First-principles data

- C12H24CaCl2N6O7 [C2, No. 5], electron carriers: HSE06+SOC thermopower S with 1e+18 carriers/cm³ at 600 K -769 μV K⁻¹, thermopower S with 1e+19 carriers/cm³ at 600 K -570 μV K⁻¹, thermopower S with 1e+20 carriers/cm³ at 600 K -372 μV K⁻¹, thermopower S with 1e+21 carriers/cm³ at 600 K -173 μV K⁻¹